First-principles data

DFT (r2SCAN) run on BaZnSnSe4 [P4mm] finished: mass per unit volume = 5.49 g/cm3, decomposition energy ΔEd (compound minus competing phases) = 218 meV per atom, cohesive energy per atom = 3.33 eV atom⁻¹, total density of states (TDOS) at EF = 0.19 per eV per atom; vs observed: BaZnSnSe4 (orthorhombic): density 5.081 g/cm³ (calculated from X-ray cell)
DFT (r2SCAN) run on Ca2YP [Pmmn] finished: volume = 33.6 Å³/atom
r2SCAN+rVV10 run on trigonal mercury cadmium telluride Hg3Cd2Te5 [P3m1, no. 156] finished: net magnetic moment μ = 0.00 μB per atom
DFT (r2SCAN) run on tetragonal manganese iron platinum boride MnFe3PtB4 [P42mc, no. 105] finished: bulk modulus B = 237 GPa
r2SCAN+rVV10 run on triclinic gold gallium titanium sulfide AuGaTiS4 [P-1, no. 2] finished: net magnetic moment μ = 0.00 μB per atom
G0W0@HSE06 run on K2TlBi2F10 [Pmmm], start: HSE06 finished: minimum direct G0W0 band gap (HSE06 starting point) = 5.21 eV, difference between the lowest direct and fundamental band gaps (E_dir − Eg) from G₀W₀ on top of HSE06 = 0.52 eV
DFT (r2SCAN) run on (321)-oriented tetragonal W-Mo compound W4Mo surface [I4/m, no. 87] finished: work function Φ = 4.17 eV
r2SCAN+U+rVV10 run on CuFe(CO3)2 [C2] finished: mass per unit volume = 3.90 g/cm3, decomposition energy ΔEd (compound minus competing phases) = 79 meV per atom